## yttrium–tin neutral-atom pair in isolation, lowest-energy state found, with respect to the isolated atoms
scalar-relativistic Hartree-Fock results
remark: not checked against measurements
interaction potential at an internuclear distance of 0.7 Å: 987.0 eV
interaction potential at an internuclear distance of 0.8 Å: 593.0 eV
interaction potential at an internuclear distance of 0.9 Å: 367.6 eV
interaction potential at an internuclear distance of 1 Å: 238.0 eV
interaction potential at an internuclear distance of 1.1 Å: 159.8 eV
interaction potential at an internuclear distance of 1.2 Å: 109.7 eV

## acetylacetone (enol) adsorbed on Si(100)-(2×1), with one Cl on each dimer atom, coverage 0.85 per nm², intact
HSE06-D3//r2SCAN+rVV10 results
remark: not checked against measurements
energy of adsorption, negative when adsorption is favorable: -0.41 eV